Calculated properties

YMoB₄ (space group Pbam, #55) was studied in G₀W₀@r2SCAN, where its calculated difference between the direct and fundamental G0W0 band gaps without excitonic effects equals 0.10 eV.
Within G₀W₀@r2SCAN, Ti₃SnO₈ (space group P2, #3) is found to have a calculated difference between the direct and fundamental G0W0 band gaps without excitonic effects of 0.20 eV.